[PBEsol] HfCuSi2 (P4/nmm): modulus of rigidity = 94 GPa, tensile modulus = 233 GPa
[r2SCAN] HfZnN2 (Pna21, orthorhombic): modulus of rigidity = 51 GPa, tensile modulus = 137 GPa